compound	symmetry	method	result
KBa2AcS4	P2/m	r2SCAN+rVV10	EFG tensor eigenvalue V$_{zz}$ for K -0.55 ×10²¹ V/m²; asymmetry parameter η of the K EFG tensor 0.90; size of the K NMR quadrupolar coupling C$_Q$ 0.808 MHz; highest nuclear quadrupole resonance frequency of potassium 0.456 MHz; EFG tensor eigenvalue V$_{zz}$ for Ac -13.8 ×10²¹ V/m²; asymmetry parameter η of the Ac EFG tensor 0.67
orthorhombic V$_2$TlSbO$_8$	#62	r2SCAN meta-GGA	shortest V–O distance 1.60 Å; shortest Sb–O distance 1.96 Å; shortest Tl–O distance 2.68 Å
AmSb5O12	R-3m	r2SCAN meta-GGA	effective hole mass parallel to the ab plane 31 mₑ; effective mass of holes in the c direction 25 mₑ
monoclinic K$_2$Rb$_3$CsI$_6$	#12	HSE06 hybrid DFT	calculated electronic band gap 4.92 eV